Calculations on the recoil ejection of SiHBr from the surface of HBr-modified Si(100) (5.1 HBr nm⁻² added to the bare p(2×2) buckled-dimer surface) (COM kick to SiHBr along the outward normal, 2 Si-Si bonds to slab, group's Si at depth 2.12 Å from topmost atom, A_cell = 1.18 nm², T = 0 K) with r2SCAN molecular dynamics (remark: this method missed its lab check on differences between elements' cohesive energies; a weaker kick already tears the group apart; the threshold for a recoil of one of its atoms alone could be quite different) yield a threshold recoil energy of 10.1 eV and a ratio of the threshold recoil energy to the frozen-atom removal energy of 2.36. Calculations on the recoil ejection of Mo from the surface of initially bare Mo(100), then modified (added F: 2.5 per nm²) (kick along the outward normal to the Mo atom, which has 9 Mo-Mo and 1 Mo-F bonds to the surface and lies 1.70 Å below the highest atom, 0.79 nm² cell at 0 K) with r2SCAN molecular dynamics (remark: this method missed its lab check on differences between elements' cohesive energies; it probably has to squeeze past another atom) yield a threshold recoil energy of 7.10 eV and a ratio of the threshold recoil energy to the frozen-atom removal energy of 0.99. Calculations on the recoil ejection of Hf from the surface of initially bare amorphous HfO2, then modified (added HCl: 2.5 per nm²) (kick along the outward normal to the Hf atom, which has 5 Hf-O and 2 Hf-Cl bonds to the surface and lies 1.56 Å below the highest atom, 1.19 nm² cell at 0 K) with r2SCAN molecular dynamics (remark: not checked against measurements; may be off, as the trajectory didn't conserve energy well; it passes close to another atom; a learned potential made the glass) yield a threshold recoil energy (at which the Hf leaves as HfClO(OH)) of 18.6 eV. Calculations on the recoil ejection of H from the surface of GaN(0001), with H on three in four of the top Ga atoms (kick along the outward normal to the H atom, which has 1 H-Ga bond to the surface and is outermost, 1.05 nm² cell at 0 K) with r2SCAN molecular dynamics (remark: not checked against measurements) yield a threshold recoil energy of 3.55 eV and a ratio of the threshold recoil energy to the frozen-atom removal energy of 1.01.